Simulation summary

Task: estimate the HSE06 + SOC result for free carriers (electrons) in HfSeS (P3m1).
Answer: maximum S²σ/τ at 300 K 30 ×10¹⁰ W/(m K² s), maximum S²σ/τ at 600 K 79 ×10¹⁰ W/(m K² s) and maximum S²σ/τ at 900 K 120 ×10¹⁰ W/(m K² s)

Q: What does r2SCAN+U and HSE06 give for InGaVF6 (P312)?
A: The highest polar longitudinal optical phonon frequency is 520 cm-1.

Task: estimate the r2SCAN result for Sr2GeSe2S2 (Ama2).
Answer: n (E ∥ a) 2.309, refractive index for light polarized along the b axis 2.195 and refractive index nc (E ∥ c) 2.309

Q: What does r2SCAN+U give for the P 2p3/2 level in olivine MnPO4?
A: The EB referred to the valence-band maximum (VBM) is 132.97 eV.

Q: What does HSE06 + SOC give for free carriers (electrons) in Sr3AlO4F (I4/mcm)?
A: The thermoelectric power at 900 K and a carrier density of 1e+18 cm⁻³ is -520 uV/K, the thermoelectric power at 900 K and a carrier density of 1e+19 cm⁻³ is -324 uV/K and the thermoelectric power at 900 K and a carrier density of 1e+20 cm⁻³ is -145 uV/K.

Task: estimate the r2SCAN result for Ca3LaRhO6 (R-3c).
Answer: rms atomic displacement of calcium per Cartesian direction at 0 K 0.050 Å, rms atomic displacement of lanthanum per Cartesian direction at 0 K 0.035 Å, rms atomic displacement of rhodium per Cartesian direction at 0 K 0.031 Å and rms atomic displacement of oxygen per Cartesian direction at 0 K 0.060 Å

Q: What does r2SCAN+U give for SrNi4O8 (R-3m)?
A: The average on-site force constant of Sr is 100 N/m, the average on-site force constant of Ni is 493 N/m and the average on-site force constant of O is 244 N/m.

Task: estimate the r2SCAN + SOC result for p-type conduction in CaLaBiTe (R3m) (remark: The undoped crystal's own electrons and holes change the coefficient by 10 μV/K or more up to 10¹⁹ per cm³ at 300 K, up to 10¹⁹ at 600 K and up to 10²⁰ at 900 K, and the second set's often at heavier doping and lower temperature too. Those values, of which some even have their sign reversed, hang on the gap, and on giving electrons and holes the same relaxation time. r2SCAN usually makes a gap too narrow. HSE06 gives these bands a gap of 0.14 eV).
Answer: thermoelectric power at 900 K and a carrier density of 1e+18 cm⁻³ -96 uV/K, thermoelectric power at 900 K and a carrier density of 1e+19 cm⁻³ -67 uV/K, thermoelectric power at 900 K and a carrier density of 1e+20 cm⁻³ 125 uV/K and thermoelectric power at 900 K and a carrier density of 1e+21 cm⁻³ 83 uV/K